First-principles data

Calculations on Rh interstitial in a-Na2Si2O5 (charge state +1, averaged over cells) with r2SCAN (remark: a learned potential made the glass) yield a Bader charge of Rh at the highest-energy point of the migration path of 0.52 e, a transition-state total magnetic moment for migration of 0.0 μ_B, a d_min(Rh–X), X = any atom, migration saddle point of 2.02 angstrom and a transition-state strain energy of the glass matrix for migration of 2.45 eV.

Calculations on near-surface diffusion of O away from the bulk in Co/Si-terminated CoSi(100) (O_sub → O_ads between lowest-energy sites, starting depth ≤ 2.15 Å, weakest-bound of 4 adatoms per cell (5.1 nm⁻²), the rest coadsorbed) with RPBE on rescaled rev-vdW-DF2 geometries (remark: not checked against measurements; the saddle leads to a state with another adatom moved) yield an overall ΔE‡ (no ZPE correction) of 0.14 eV.

Calculations on a copper interstitial (Cu_i) in c-silicon (charge 0, spin 1/2, about Td symmetry, nucleus: Si with 4 Si at 2.35 to 2.36 Å, 9.73 Å from the atom with the most spin, mean of 12 alike) with PBEsol on HSE06 geometries (remark: probably depends on the cell's size; the isotropic part lacks core polarization) yield a ²⁹Si Fermi contact term of -3.25 MHz and an anisotropic part b of the silicon-29 hyperfine interaction (where A∥ = a + 2b) of -0.27 MHz.

Calculations on Li interstitial at the c-type screw TD in aluminum nitride (P63mc, No. 186) (Burgers vector b = [0001], ξ ∥ [0001], most stable core structure found, defect spacing of 10.0 Å along the dislocation line) with HSE06 on r²SCAN geometries (remark: the same calculation in r2SCAN missed its lab check in Si; the core shifts or is rebuilt, so it depends on the defects' spacing) yield an Eb to the dislocation (q = +1, Eb > 0 attractive) of 2.78 eV.

With DLPNO-CCSD(T)/CBS//B3LYP-D4 plus ωB97M-V/SMD solvation, we obtain for Si–H bond cleavage in SiH2(OH)-H by HF in aqueous solution (3 additional explicit water molecules, 1 M etchant, associative mechanism) (remark: this method missed its lab check) a Gibbs free energy of activation ΔG‡ at 25 °C for the greatest climb from the reactants or any previously reached minimum of 71.0 kJ/mol and a common logarithm of the transition-state theory (TST) rate per bond per second in 1 molar etchant at 25 °C of 0.3.

Calculations on gaseous SiH(NH2) (name: amidohydridosilicon) with binary-encounter-Bethe (BEB) theory on Hartree-Fock orbitals with an ωB97M-V threshold (remark: this method missed its lab check) yield a peak total electron-impact ionisation cross-section of 6.64 Å².

With optB88-vdW//rev-vdW-DF2, we obtain for Rh(CH2CHCH2)(CO)2 on Rh(111) with 9.9 preadsorbed H atoms per nm² (slab cell with a surface area of 1.01 nm²) (remark: the same calculation in rev-vdW-DF2 missed its lab check on clean surfaces) an adsorbate binding energy (negative = attractive) of -3.04 eV and a coverage-induced change in adsorption energy from the clean surface (positive if weaker) of 0.22 eV.

With HISS, we obtain for a vacancy of Be in wurtzite BeO (P63mc) (net spin 3 μB at charge +1 and 2 μB at charge 0) a mass-weighted displacement ΔQ between charge states +1 and 0 of 1.03 amu^½ Å and a largest atomic displacement between the +1 and 0 charge states of 0.16 angstrom.

With PBEsol, we obtain for a cluster of 4 zinc atoms on an octahedrally coordinated (1T) PtSe2 monolayer (no reaction with the surface) (remark: the same calculation in r2SCAN+rVV10 missed its lab check; the flat form isn't level) a ΔE(upright or heaped − flat-lying) of 0.20 eV.

Calculations on an O atom (of a hydroxyl; neighbours Ga at 1.96 Å (which has 5 O), In at 2.13 Å (6 O); H at 0.989 Å; 0.99 Å from the defect) at interstitial H (charge +1; as a hydroxyl; nearest metals Ga at 2.5 Å, Ga at 2.6 Å, In at 2.7 Å, Ga at 3.2 Å and Ga at 3.4 Å) in amorphous In-Ga oxide (In:Ga = 1:5) (1 eV broadening, energy scale calibrated to ZnO's measured peak) with r²SCAN with half a core hole (remark: not checked against measurements; a learned potential made the glass; includes a lasting rearrangement of the glass) yield a maximum cross-section σ_max of the 1st of 2 O K-edge absorption peaks of 0.65 Mb and an O K-edge XANES peak height (absolute cross section, 2nd of 2 peaks) of 1.37 Mb.

Calculations on ZrSSe (S-Zr-Se upward) on PtSe2, AbC CaB stacked heterobilayer (atomic planes listed from the bottom, A/B/C for anions, layers strained to share one in-plane unit cell) with optB86b-vdW (remark: not checked against measurements; sensitive to the choice of valence shells) yield a stacking energy relative to AbC AbC of 93.26 meV per unit cell and a vdW gap d_vdW (atomic plane to atomic plane) of 3.558 angstrom.

Calculations on the reaction SiCl3OC(CH3)(CHC(CH3)(O))* → acac* + SiCl3* on Sc/Si-terminated ScSi(010) (axes c < a < b) (acac: acetylacetonate) with harmonic transition-state theory on RPBE//rev-vdW-DF2 (remark: the path may rise further; it probably has a faster way to split; only an estimate, as no saddle converged) yield a 300 °C reverse rate constant per site at unit coverages, log10(k/s⁻¹) of -5.7 and a common logarithm of the reaction probability per molecule striking the surface from the gas at 300 °C of 0.0.

With RPBE//r²SCAN+rVV10, we obtain for the reaction Y(hfac)3* → Y(hfac)3(g) at the added Y atom (originally bonded to 6 F) on YF3(010) with one added YF3 unit (1.66 nm² slab cell) (remark: not checked against measurements) a ΔE_des of the etch product of -1.74 eV.

With r²SCAN+rVV10, we obtain for polar orthorhombic (Pca21) HfO2 with La on 12.5% of the cation sites and compensating vacancies on 3.12% of the O sites, with the dopants filling adjacent cation planes in turn, normal to the polar phase's c axis (stress-free, Hf28La4O62 cell) (remark: the polar phase is strongly distorted) an average low-frequency dielectric constant at constant strain of 22.8, a κ along the long axis a (static, fixed strain) of 22.1, a clamped static relative permittivity along b of 23.1 and a polar-axis (c) static dielectric constant, strain-clamped of 23.3.

With G0W0@ωB97X-D3(BJ)//ωB97X-D3(BJ), we obtain for gaseous Ga(hfac) (name: (hexafluoroacetylacetonato)gallium) (remark: not checked against measurements) a BE of occupied level 8 (levels counted from the highest, degeneracies grouped) of 15.6 eV, a BE of occupied level 9 (levels counted from the highest, degeneracies grouped) of 16.2 eV, a BE of occupied level 10 (levels counted from the highest, degeneracies grouped) of 16.2 eV, a BE of occupied level 11 (levels counted from the highest, degeneracies grouped) of 17.0 eV, a BE of occupied level 12 (levels counted from the highest, degeneracies grouped) of 17.1 eV and a BE of occupied level 13 (levels counted from the highest, degeneracies grouped) of 17.3 eV.

With ωB97M-V/C-PCM//B3LYP-D4, we obtain for the aqueous-phase oxidation of Ge(SiH3)(OH)2-SiH3 (a model cluster for SiGe) with H2O2 at the Ge-Si bond (no further explicit waters, etchant at 1 mol/L, an alternative to the lowest path found, multistep oxidation) (remark: this method missed its lab check; ωB97M-V's barriers for Ge and SiGe are far above those from measured etch rates) a Gibbs free energy of activation ΔG‡ at 25 °C for the greatest climb from the reactants or any previously reached minimum of 123.9 kJ/mol.

With PBE0-D3(BJ)//ωB97X-D3(BJ), we obtain for an intermediate of the gas-phase protolysis Ti(N(CH3)2)3Cp + HCOOH → Ti(N(CH3)2)2(HCOO)Cp + HN(CH3)2 (singlet spin state, no reacting bonds other than Ti–N (old) and H–N (new)) (remark: not checked against measurements) a relative enthalpy ΔH at 298 K (isolated reactants taken as zero) of -59.9 kJ/mol.

With r²SCAN+rVV10//rev-vdW-DF2, we obtain for adsorbed CH3 on the mixed Ru/Si-terminated (110) surface of CsCl-type RuSi with a precoverage of 7.2 Cl atoms per nm² (slab cell with a surface area of 0.97 nm²) (remark: the same calculation in rev-vdW-DF2 missed its lab check on clean surfaces; the surface itself rearranges; the layer rearranges into a higher form than its reference, and a lower one may exist) an adsorbate binding energy (negative = attractive) of -1.66 eV and a coverage-induced change in adsorption energy from the clean surface (positive if weaker) of 0.02 eV.

With r²SCAN ΔSCF on HSE06 geometries, we obtain for an O atom (bonded to 1 Ga at 1.85 Å and 3 Zn at 2.06 to 2.18 Å; 4.9 Å from the defect's centre; 5.9 Å into the amorphous InGaZn4O7 from the other interface) at an O vacancy (charge +2; 5.5 Å into the amorphous InGaZn4O7 from the interface) in a stack of non-crystalline HfO2 layer over a non-crystalline InGaZn4O7 underlayer (remark: atoms' shifts narrowly missed their lab check; one small model of the interface; includes a wider rearrangement of the stack) a core-level shift (CLS) of O 1s from its mean binding energy inside the pristine (defect-free) amorphous InGaZn4O7 of 0.55 eV.

Calculations on a nickel vacancy paired with a tungsten interstitial (V_Ni–W_i) in Ni2Al3 (P-3m1, No. 164) (in a hole beside the vacant site) with LAK + defect scattering theory (remark: not checked against measurements) yield a Δρ0,avg/c in the dilute limit of 54.1 μΩ cm per at.%.

Calculations on intermediate IM2 in the attack of HF on Ge(OH)3-OGe(OH)3 (a molecular model of GeO2) leading to Ge–O cleavage in water (1 further explicit water, etchant at 1 mol/L, associative path; at this point: adduct) with B3LYP-D4/C-PCM yield a Ge–O(leaving group) distance of 1.789 angstrom, a d(Ge–F) of the new bond of 1.829 angstrom and an angle between the newly bound group and the leaving group at the reaction center of 93 °.

Calculations on a C atom (in C4H10Ga; bonded to 2 H, C and Ga; C-C 1.53 Å, C-Ga 1.99 Å) of the adsorbed product of the step O-H* + GaEt3 → O-GaEt2* + C2H6 on hydroxylated β-Ga2O3(010) at a terminal OH coverage of 5.8 nm⁻² and a bridging OH coverage of 5.8 nm⁻² (at a coverage of 0.73/nm²) with r²SCAN ΔSCF on r²SCAN+rVV10 geometries (remark: not checked against measurements; the product may have lower forms) yield a C 1s core-level shift vs. C bonded to 2 H, C and Ga in gas-phase GaEt3 of -0.47 eV, an initial-state C 1s core-level binding-energy shift relative to C bonded to 2 H, C and Ga in GaEt3(g) of 0.46 eV and a final-state (screening) part of the C 1s shift (relative to C bonded to 2 H, C and Ga in gaseous GaEt3) of -0.93 eV.

With r2SCAN, we obtain for O vacancy near the amorphous ZrO2/amorphous SiO2 interface (distance to interface 2 = 2.0 Å, in a-ZrO2, Zr coordination number 3) (remark: one site in one model; the glass itself may hold the carrier; a lower structure may be missing; the same calculation in HSE06 missed its lab check) a trap energy ET − EV for the +2/0 transition, with respect to the a-ZrO2 valence band of 3.90 eV.

With RPBE on r²SCAN geometries, we obtain for silicon diffusing by the vacancy mechanism in tantalum diboride (P6/mmm, No. 191) (substitutional on the Ta site, paired with V_Ta) (remark: not checked against measurements; the host rearranges differently round the pair and the lone vacancy) a solute–vacancy binding enthalpy at 0 K (positive when the pair is bound) of 0.57 eV.